SrZnSn in P63/mmc was studied in PET-OMAD-S (machine-learned potential), where its elastic modulus C44 equals 29.11 GPa, its ν_VRH equals 0.199, its longitudinal wave speed cL in a polycrystal equals 3.836 km s⁻¹, its polycrystalline transverse sound velocity equals 2.352 km s⁻¹ and its elastic Debye temperature θD equals 257.4 K.
Within PET-MAD-S 1.6 (machine-learned potential), Pb3MgSe2Te2 in R3m is found to have an elastic modulus C44 of 29.42 GPa, a ν_VRH of 0.294, a longitudinal wave speed cL in a polycrystal of 3.108 km s⁻¹, a polycrystalline transverse sound velocity of 1.680 km s⁻¹ and an elastic Debye temperature θD of 179.6 K.
BeZnTe2 in P3m1 was studied in PET-OMat-S (machine-learned potential), where its elastic modulus C44 equals 24.14 GPa, its ν_VRH equals 0.259, its longitudinal wave speed cL in a polycrystal equals 4.061 km s⁻¹, its polycrystalline transverse sound velocity equals 2.316 km s⁻¹ and its elastic Debye temperature θD equals 258.3 K.
Sc3Sb2S in P-3m1 was studied in MACE-MPA-0 (machine-learned potential), where its elastic modulus C44 equals 59.97 GPa, its ν_VRH equals 0.249, its longitudinal wave speed cL in a polycrystal equals 4.945 km s⁻¹, its polycrystalline transverse sound velocity equals 2.859 km s⁻¹ and its elastic Debye temperature θD equals 333.0 K.
the aluminum bismuth selenide Al2BiSe in R-3m was studied in PET-MAD-S 1.6 (machine-learned potential), where its elastic modulus C44 equals 34.65 GPa, its ν_VRH equals 0.316, its longitudinal wave speed cL in a polycrystal equals 4.026 km s⁻¹, its polycrystalline transverse sound velocity equals 2.087 km s⁻¹ and its elastic Debye temperature θD equals 245.2 K.
Within PET-OMat-S (machine-learned potential), Ga2BP3 in P3m1 is found to have an elastic modulus C44 of 54.40 GPa, a ν_VRH of 0.239, a theoretical Vickers hardness (Hv, empirical model) of 8.988 GPa, a longitudinal wave speed cL in a polycrystal of 6.746 km s⁻¹, a polycrystalline transverse sound velocity of 3.952 km s⁻¹ and an elastic Debye temperature θD of 501.0 K.
the indium gallium phosphide InGa5P6 in R3 was studied in PET-MAD-S 1.6 (machine-learned potential), where its elastic modulus C44 equals 38.22 GPa, its ν_VRH equals 0.248, its theoretical Vickers hardness (Hv, empirical model) equals 7.023 GPa, its longitudinal wave speed cL in a polycrystal equals 5.706 km s⁻¹, its polycrystalline transverse sound velocity equals 3.304 km s⁻¹ and its elastic Debye temperature θD equals 395.2 K.
MgHg3Se2Te2 in R3m was studied in PET-MAD-S 1.6 (machine-learned potential), where its elastic modulus C44 equals 11.21 GPa, its ν_VRH equals 0.358, its longitudinal wave speed cL in a polycrystal equals 2.961 km s⁻¹, its polycrystalline transverse sound velocity equals 1.391 km s⁻¹ and its elastic Debye temperature θD equals 147.1 K.